compound, symmetry, system, functional, remark, result
Pb2CdBr6 (lead cadmium bromide), No. 147, -, r2SCAN+rVV10, -, bulk modulus B 14 GPa
YAsS, Pnma, -, r2SCAN+rVV10, -, net magnetic moment μ 0.0 Bohr magnetons per atom
Ca3Fe3N5, P1, -, r²SCAN, -, shear modulus μ 51 GPa; E 132 GPa
Sc3VO6, R-3, -, r2SCAN+U, -, E_f -3.6 eV/atom
Ba2SnS4 (barium tin sulfide), No. 14, -, "an estimate of Ce³⁺'s light (r2SCAN+U ΔSCF and a learned potential's force constants, scaled to measurement)", -, estimated Ce³⁺ 5d→4f emission energy 2.46 eV
Mg4CdSe5 (magnesium cadmium selenide), No. 36, -, r2SCAN+rVV10, -, D_calc 3.79 g cm⁻³; ΔE vs. competing phases 13 meV per atom; cohesive energy 3.51 eV/atom
intermetallic Zr6PtBi2, No. 189, (0001) facet, r²SCAN, "on the Zr3Pt side of (0001), with the saddle 0.95 eV below the gas", energy barrier for dissociating gaseous H2S on the surface (r²SCAN) 0.00 eV
SrCaLaNbO6, No. 7, -, r²SCAN, -, shear modulus μ 66 GPa; E 170 GPa
YAu2Si2, I4/mmm, -, GGA-PBEsol, -, E_f -0.6 eV/atom
wurtzite-derived Mg2SbN3, -, -, HSE, -, "theoretical smallest direct band-gap energy Eg,dir 2.77 eV; D_calc 4.38 g cm⁻³; ΔE vs. competing phases 43 meV per atom"
Rb2ZnGeSe4, No. 121, -, "the study of doping limits (r2SCAN, against HSE06's band edges)", -, n-type doping limit below the conduction band minimum 1.29 eV; p-type doping limit above the VBM 0.22 eV; larger of the n-type and p-type doping limits 1.29 eV
Mn3Fe2Ge3 (manganese iron germanide), No. 193, -, r²SCAN, -, V/N 14 Å³/atom
ZnSc2O4, Fd-3m, -, r²SCAN, -, E_f -3.2 eV/atom
Cu2InBSe4, No. 5, no spin, r²SCAN, -, E_f -0.4 eV/atom
La3NdHf4O14 (lanthanum neodymium hafnium oxide), No. 166, start: HSE06, G0W0@HSE06, 4f levels left out, smallest direct quasiparticle gap from G0W0 on top of HSE06 6.74 eV; G0W0 offset of the lowest direct gap above the band gap (HSE06 starting point) 0.00 eV
La2ReO5, I4/m, -, DD-r2SCANH with spin-orbit coupling, -, theoretical Eg 2.6 eV